Calculated properties

MoSi (space group P4/nmm), (103)-oriented surface / r2SCAN / work function φ: 4.5 eV
ScPtP (space group Pnma), (210) surface / r2SCAN / work function φ: 4.0 eV
Ge3SbTe6 (space group P21/m), (40-3) surface / r²SCAN+rVV10 / work function φ: 4.9 eV
ThMn₂Co₃ (space group P6/mmm), (30-31)-oriented surface / r2SCAN / work function φ: 3.5 eV
Pd₄Pt₄Cd (space group I4/mmm), (211)-oriented surface / r2SCAN / work function φ: 4.9 eV
Zr₂N (space group P4₂/mnm), (301)-oriented surface / PBEsol / work function φ: 3.1 eV
Mg2HfIr3 (space group Cmmm), (100) surface / r2SCAN / work function φ: 4.5 eV
La2Pd3Au4 (space group Fmmm), (100) surface / r2SCAN / work function φ: 3.9 eV
La₅Sb₄Te (space group Immm), (010)-oriented surface / r²SCAN+rVV10 / work function φ: 3.4 eV
ZrVMo (space group Imma), (121)-oriented surface / r2SCAN / work function φ: 3.8 eV
Pd₅B₂ (space group C2/c), (111)-oriented surface / RPBE / work function φ: 4.3 eV
Sc6Mg2N (space group Fm-3m), (311) surface / r2SCAN / work function φ: 3.3 eV
Li₂AuSn (space group F-43m), (110)-oriented surface / r2SCAN / work function φ: 4.1 eV
Sc₂OsAl (space group P4/mmm), (102)-oriented surface / r²SCAN+rVV10 / work function φ: 3.7 eV
Y3Pd (space group Pnma), (031) surface / r2SCAN / work function φ: 3.3 eV
NaB6 (space group Pm-3m), (211) surface / r2SCAN / work function φ: 4.4 eV
Mg₂GeN₂ (space group P4₂/mbc), (100)-oriented surface / PBEsol / work function φ: 4.2 eV
SrGaSn (space group P63/mmc), (0001) surface / PBEsol / work function φ: 2.0 eV
Pt₂InSn₂ (space group P6₃/mmc), (10-10)-oriented surface / r2SCAN / work function φ: 4.3 eV
tetragonal Mo₂N, (001)-oriented surface / r2SCAN / work function φ: 3.7 eV [experiment: Mo2N (phase not stated): work function = 5.33 eV]
NdNi₂Ge₂ (space group I4/mmm), (116)-oriented surface, spin-unpolarized / r2SCAN / work function φ: 3.9 eV
ZrCuSiAs (space group P4/nmm), (102)-oriented surface / r²SCAN+rVV10 / work function φ: 4.2 eV
eta-Ta₂N₃, (101)-oriented surface / r2SCAN / work function φ: 5.2 eV
Mo₅C₂ (space group C2/c), (31-1)-oriented surface / r2SCAN / work function φ: 3.7 eV
Fe5Ir (space group Cmmm), (131) surface / r2SCAN / work function φ: 4.9 eV
PtTe₅ (space group P2/m), (001)-oriented surface / r2SCAN / work function φ: 4.5 eV
Nb₄Re (space group R-3m), (01-12)-oriented surface / r2SCAN / work function φ: 3.6 eV
Zr₂Fe₃Ge (space group P6₃/mmc), (0001)-oriented surface / r2SCAN / work function φ: 3.6 eV
Sc₂Ti₄O₉ (space group P-3c1), (01-12)-oriented surface / r2SCAN / work function φ: 2.6 eV
Au5InSi (space group P4/mmm), (103) surface / r2SCAN / work function φ: 4.5 eV
V₂Sb (space group Pmmn), (001)-oriented surface / r2SCAN / work function φ: 3.7 eV
Ta2N (space group P-31m), (0001) surface / r²SCAN+rVV10 / work function φ: 4.9 eV